Simulation summary

A surface Al atom (bonded to 6 Al, and to N of the adsorbate; 0.4 Å above the adsorbate-free surface's top heavy atom; one of 3 alike) beside reacted Sn(NMe2)4 (split into C6H18N3Sn (on Al) and C2H6N (on Al)) on bare Al(111) slab (coverage 0.91 per nm²) was studied in RPBE ΔSCF on r2SCAN+rVV10 geometries (remark: its lab check passed, but had no case like this; other products may be lower), where its E_B(Al 2p3/2) (E_F = 0, calibrated to one experimental line) equals 72.86 eV and its ΔE_B(Al 2p3/2) relative to the substrate line equals 0.22 eV.